When a (0 1 0)-oriented surface of Cd3S2Se [#44] (18.8 Å thick layer) is calculated with optB86b-vdW (remark: doubtful: it includes the strain energy of another functional's geometry), the surface energy is 0.53 J/m². When a (0 1 0)-oriented surface of Si2GeC [#8] (3.4 Å thick layer) is calculated with optB88-vdW (remark: doubtful: it includes the strain energy of another functional's geometry), the surface energy is 0.61 J/m². When a (0 0 1)-oriented surface of C49-TiSi2 (3.6 Å thick layer) is calculated with PBE, the surface energy is 1.69 J/m². We ran optB88-vdW on a (1 1 0)-oriented surface of niobium arsenide NbAs [#109] (7.3 Å thick layer) (remark: doubtful: it includes the strain energy of another functional's geometry) and found that its surface energy is 1.95 J/m².